DFT results

Within PBEsol with a finer k-mesh on r2SCAN+rVV10 geometries, a ferroelectric Pca2_1 Hf₀.₅Zr₀.₅O₂(001) film sandwiched between W(110) electrodes under short-circuit conditions (8 cation planes thick, ordered alloy, bcc W strained to fit the film, abrupt single-domain model, polarization counted from cubic fluorite, with 1/2 H added for each outermost cation at its top interface, at the top electrode) (remark: the same calculation in r2SCAN+rVV10 missed its lab check; includes any change in the interface's bonding) is found to have a change in electron Schottky barrier height on polarization reversal (P away from minus toward the electrode) of -0.09 eV.

Within RPBE//r2SCAN+rVV10, the reaction N(surface) + 3 HF(g) → 3 F(surface) + NH3(g) on initially bare cubic TaN(100), after replacing 2.6 N per nm² by 3 F each (0.77 nm² supercell) (remark: not checked against measurements; r2SCAN+rVV10's magnetism here may be an artefact; the starting surface has a lower form) is found to have a mean differential reaction energy over the coverage step from 1.3 per nm² to this coverage of -3.73 eV.

A platinum-for-silicon substitution in palladium silicide (P-62m, hexagonal) (most stable of the symmetry-inequivalent sites, chemical-potential limits from the pure elements or the onset of spontaneous vacancies, other compounds neglected) was studied in r2SCAN (remark: not checked against measurements), where its defect formation energy of dissolved Pt, Pd-rich chemical potentials, bulk Pt reference equals -0.32 eV and its defect formation energy of dissolved Pt, Si-rich chemical potentials, bulk Pt reference equals 1.75 eV.

SiH₃N(CH₃)₂ on the Si-terminated CoSi₂(111) surface bearing 1.3 N,N′-diisopropylacetamidinate ligands per nm² (1.49 nm² cell, iPr-amd: N,N'-diisopropylacetamidinate) was studied in RPBE//rev-vdW-DF2 (remark: the same calculation in rev-vdW-DF2 missed its lab check on clean surfaces; it may split as it lands; the clean surface's cell may differ in width), where its adsorption energy difference from the bare surface (positive if weaker) equals 1.72 eV.

The band of the antisymmetric C-H stretch of CH3 bonded to N (the higher in wavenumber of 2 such; one mode per cell) at the reacting site after the step O-H* + (O)2Hf(NEtMe)2* → (O)3Hf(NEtMe)* + HNEtMe (earlier: Hf(NEtMe)4 binds at O-H and loses NEtMe as HNEtMe, then the grafted group loses NEtMe as HNEtMe to another O-H) on a-SiO₂ (4.1 OH/nm²) (1.5 nm² surface cell) was studied in r2SCAN+rVV10 (remark: one small patch, and a learned potential made the glass; the product may have lower forms), where its average length of the stretching bonds equals 1.092 Å and its Cartesian IFC between the bonded atoms in the bond direction equals 29.9 eV/Å².

Within rev-vdW-DF2, an ordered monolayer of the phosphonic acid C6H7O3P (R-PO(OH)2 → RPO3H* + ½ H2, R = phenyl) on bare Ir(111) (4.49 molecules per nm², 2 per cell) (remark: this kind of calculation missed its lab check; such changes were mostly too negative) is found to have a work function change upon coating of -2.55 eV.

the aqueous oxidation of the Si-Ge bond of Si(OH)2-Ge on an edge of a ten-atom cage cut from silicon and capped with H, as on a (100) face, with Si elsewhere (a cluster model of SiGe) by HO2⁻ (stepwise oxidation mechanism, 3 additional explicit waters, etchant concentration 1 mol/L) was studied in PBE0-D3(BJ)/SMD//B3LYP-D4 (remark: this method missed its lab check; the change with temperature is unreliable; ωB97M-V's barriers for Ge and SiGe are far above those from measured etch rates), where its lg(k/s⁻¹) per bond from Eyring theory at 80 °C and c(etchant) = 1 mol/L equals 5.4.

Within optB88-vdW//rev-vdW-DF2, O2 adsorbed on Si/Ti-terminated C54-TiSi2(131) (axes a < b < c) (remark: the same calculation in rev-vdW-DF2 missed its lab check; some starts fell apart, so it may be short-lived) is found to have an Ead (negative = bound) of -3.29 eV and a formation energy relative to H₂O(g) and H₂(g) of 1.48 eV.

Within LAK with a full core hole on r2SCAN geometries, an O atom (of a hydroxyl; neighbours In at 2.21 Å (which has 6 O), In at 2.25 Å (6 O), In at 2.30 Å (6 O); H at 1.018 Å; 1.02 Å from the defect) at interstitial H (charge +1; as a hydroxyl; nearest metals In at 2.5 Å, In at 2.6 Å, In at 2.6 Å, In at 2.7 Å and Ga at 2.8 Å) in amorphous In-Ga-Zn oxide (In:Ga:Zn = 4:1:1) (1 eV broadening, energy scale calibrated to ZnO's measured peak) (remark: such values missed their lab check; a learned potential made the glass) is found to have an onset energy of the oxygen K-edge NEXAFS spectrum at the 0.25 Mb level of 533.21 eV, an O K-edge XAS centroid (528–548 eV) of 539.13 eV, an O K-edge XAS peak position (1st of 2 peaks) of 534.8 eV and an energy position of oxygen K-edge XANES peak 2 of 2 of 539.3 eV.

the protonolysis reaction IrCl₃ + HN(CH₃)₂ → Ir(N(CH₃)₂)Cl₂ + HCl in the gas phase was studied in PBE0-D3(BJ)//ωB97X-D3(BJ) (remark: the same calculation in ωB97M-V missed its lab check on activation energies; strong spin-orbit coupling is left out), where its ΔH‡(298 K) relative to separated reactants on the triplet surface equals -32.8 kJ/mol.

Dissolved Zn in Mo3Al (Pm-3n) (rich limits set by the pure elements or spontaneous vacancies, ignoring other compounds) was studied in RPBE on r2SCAN geometries (remark: the same calculation in r2SCAN missed its lab check; this route is in doubt), where its equilibrium Ea for Mo-vacancy-assisted diffusion from the ground-state site, Mo-rich equals 6.94 eV and its activation energy for Mo-vacancy-mediated diffusion at equilibrium under Al-rich conditions, referenced to the most stable site equals 5.40 eV.

An unsupported 1.19-nm-thick nanosheet with (111) faces, made of gold (Fm-3m, cubic) (5-atomic-layer slab, ordered F adsorption on the top side at a coverage of 6.8 × 10¹⁴ atoms/cm², conduction along [10-1] at 300 K) was studied in PBEsol on rescaled r2SCAN geometries (remark: not checked against measurements), where its width-normalised Sharvin conductance GSh/W equals 9.61 G₀/nm, its G_ballistic/A equals 0.632 ×10¹⁵ S/m², its ratio of ballistic conductance per cross-sectional area to that of the bulk equals 0.688, its electrical conductivity normalized to the bulk value for the same constant relaxation time equals 0.530 and its fraction of the adsorbate-free film's ballistic conductance along the same lattice direction equals 0.674.

Within ωB97M-V/C-PCM//B3LYP-D4, the attack of HF(aq) that breaks the Si–N bond of Si(OH)₃-NHSiH₃ (a cluster representing silicon nitride) (6 additional explicit water molecules, 1 M etchant, associative mechanism) (remark: this method missed its lab check; the change with temperature is unreliable; ωB97M-V's Si-N barriers are far below those from measured etch rates) is found to have a lg(k/s⁻¹) per bond from Eyring theory at 80 °C and c(etchant) = 1 mol/L of 3.6.

Within r2SCAN+rVV10, Re at the Mo(110)/bilayer graphene coincidence interface (solute on the most open Mo site, interfacial coverage 1 atom / 1.12 nm², surface cells matched 16:22, rotation 6.2°, graphene strained -0.1% and -2.6%) (remark: not checked against measurements; an idealized interface, with no sites tried inside the graphene) is found to have a segregation energy relative to a substitutional site in bulk Mo (negative = favorable segregation) of 0.08 eV.

Within HSE06 on r2SCAN geometries, amorphous Al₃O₃N with one added Ni atom (average of the lowest-energy sites of the cells) (remark: not checked against measurements; a learned potential made the glass) is found to have a (3+/2+) CTL above the VBM of 0.52 eV, a (2+/+) CTL above the VBM of 2.04 eV, a (+/0) CTL above the VBM of 3.21 eV and a (0/-) CTL above the VBM of 4.22 eV.

Within r2SCAN+rVV10, the band of the rock of CH3 bonded to C (mixed with the bend of OH bonded to two Al; 5 modes per cell) at the reacting site after the step Ru(dmbd)(CO)3 → Ru(dmbd)(CO)2* + CO (dmbd = 2,3-dimethylbutadiene) on hydroxylated α-Al₂O₃(0001) slab bearing 15.3 bridging OH per square nanometer of surface (1.4 nm² surface cell) (remark: such values missed their lab check in r2SCAN+rVV10; the product may have lower forms) is found to have an ω_harm (lowest mode of the band) of 997 cm⁻¹ and a highest harmonic frequency in the band of 1048 cm⁻¹.